tetragonal C12A7 (Ca₁₂Al₁₄O₃₃) (I-4) by r²SCAN -> net spin moment 0.00 μ_B/atom
tetragonal NiBF₅(112) slab (I-4) by r2SCAN+U+rVV10 -> E_surf 0.49 J/m²
trigonal Pt₂Ti₅B₈ (P-3m1) by r²SCAN -> shear elastic modulus 163 GPa, tensile modulus 397 GPa
monoclinic Al₃CaSiN₅(100) slab (P2₁) by r²SCAN -> E_surf 1.74 J/m²
monoclinic GdNaBr₄ (P2/c) by r²SCAN -> net spin moment 0.00 μ_B/atom
tetragonal Ti₃Si₄Se (I-4m2) by r²SCAN -> formation energy per atom -0.75 eV/atom
tetragonal Zn₂CuNi(101) slab (P4/mmm), NM calculation by r²SCAN -> E_surf 1.60 J/m²
rhombohedral BeB₂O₄ (R-3) by DD-r2SCANH -> difference between the lowest direct and fundamental band gaps (E_dir − E_g) in DD-r2SCANH 0.00 eV
Ni3MnO4 (I4/mmm), gap: HSE06, wavelength: 589, thickness: 500 by r2SCAN+U with independent particles and HSE06's gap, at 589 nm -> real part of the refractive index at 589 nm (provided the direct gap exceeds the photon energy) 2.26, birefringence Δn at 589 nm for a photon energy below the direct gap 0.076
Cs2TiI6 (Fm-3m) by HSE06 with spin-orbit coupling -> theoretical energy band gap 1.71 eV [measured: band gap = 1.02 eV]
Li4Zn3S5 (P-4m2) by r²SCAN -> crystal density 3.07 g/cm^3, E_hull (compound itself excluded from the hull) 26 meV/atom, cohesion energy 3.35 eV/atom
tetragonal CoMn (P4/nmm) by r²SCAN -> B_0 132 GPa